## NH3 adsorbed on α-quartz SiO2(10-10) with 7.6 vicinal silanols per nm², non-dissociative adsorption, θ = 0.76 nm⁻²
RPA+rSE@PBEsol//r2SCAN+rVV10 results
remark: the same calculation in CCSD(T)-corrected RPA+rSE missed its lab check
electronic adsorption energy ΔE_ads, exothermic negative: -0.68 eV

## CH3CH(CH3)NCHCH3 on the mixed aluminum/nickel-terminated NiAl (110) surface
rev-vdW-DF2 results
remark: this method missed its lab check
adsorbate binding energy (negative = attractive): -1.00 eV
formation energy w.r.t. CH4(g) + NH3(g) + H2(g): 3.52 eV

## NH3 on bare La2O3(0001) in its hexagonal polymorph, non-dissociative adsorption, θ = 0.83 nm⁻²
RPA+rSE@PBEsol//r2SCAN+rVV10 results
remark: not checked against measurements
electronic adsorption energy ΔE_ads, exothermic negative: -0.66 eV

## SiMe3(OEt) adsorbed on amorphous HfO2 with 6.7 OH per nm², non-dissociative adsorption, θ = 0.84 nm⁻²
ωB97M-V//r2SCAN+rVV10 results
remark: not checked against measurements; one small patch, and a learned potential made the glass
electronic adsorption energy ΔE_ads, exothermic negative: -1.47 eV

## MoOBr4 adspecies on the Si termination of Mo3Si(110)
rev-vdW-DF2 results
remark: this method missed its lab check
adsorbate binding energy (negative = attractive): -3.80 eV
ΔE_form (ref. Mo(s), HBr(g), H2O(g), H2(g)): -4.84 eV

## SiH4 on the 2×1 reconstructed Si(100) surface terminated by one H per dimer atom, non-dissociative adsorption, θ = 0.85 nm⁻²
rev-vdW-DF2//r2SCAN+rVV10 results
remark: not checked against measurements
electronic adsorption energy ΔE_ads, exothermic negative: -0.20 eV

## acetic acid adsorbed on bare InP(110), coverage 0.68 per nm², intact
RPBE-D3//r2SCAN+rVV10 results
remark: the same calculation in r2SCAN+rVV10 missed its lab check
electronic adsorption energy ΔE_ads, exothermic negative: -0.79 eV

## NH3 adsorbed on the bare (110) facet of Ta, non-dissociative adsorption, θ = 0.81 nm⁻²
vdW-DF2 results
remark: the same calculation in r2SCAN+rVV10 missed its lab check
electronic adsorption energy ΔE_ads, exothermic negative: -0.83 eV

## aniline adsorbed on Ru(0001), with a full layer of H in fcc hollows, non-dissociative adsorption, θ = 0.99 nm⁻²
vdW-DF2 results
remark: not checked against measurements
electronic adsorption energy ΔE_ads, exothermic negative: -0.60 eV

## HCl on Si-terminated tetragonal MoSi2(112) with 9.7 preadsorbed N atoms per nm², cell cross-section 1.24 nm^2
RPBE//rev-vdW-DF2 results
remark: the same calculation in rev-vdW-DF2 missed its lab check on clean surfaces; the surface itself rearranges; an adsorbed state may be short-lived; only a state on top of the layer, and a chemisorbed one may have been missed; the layer has a lower arrangement that the search missed; may include a further rebuilding of the surface
adsorbate binding energy (negative = attractive): 0.02 eV

## acetone adsorbed on TiN(111), with a full layer of O in the places of the next N, non-dissociative adsorption, θ = 1.08 nm⁻²
vdW-DF2 results
remark: not checked against measurements; an idealized termination; a bond of the surface opens
electronic adsorption energy ΔE_ads, exothermic negative: -1.27 eV

## AsH2(tBu) adsorbed on bare Cu(111), non-dissociative adsorption, θ = 1.14 nm⁻²
vdW-DF2 results
remark: the same calculation in r2SCAN+rVV10 missed its lab check
electronic adsorption energy ΔE_ads, exothermic negative: -0.59 eV